Q: What does hybrid DFT (HSE06) give for B19 TiAu?
A: The net spin moment is 0.67 μ_B/atom.

Q: What does DFT (PBEsol) give for Cs2MoI3Br3 (space group P3m1) (1 + 1 superlattice)?
A: The net spin moment is 0.22 μ_B/atom.

Q: What does TPSS give for Zr2Fe (space group I4/mmm)?
A: The net spin moment is 0.32 μ_B/atom.

Task: estimate the DFT (r2SCAN) result for Rh<sub>4</sub>Co<sub>2</sub>Al<sub>3</sub>Pt<sub>3</sub> (space group Cmmm, #65) (superlattice, 1/1 stacking).
Answer: net spin moment 0.45 μ_B/atom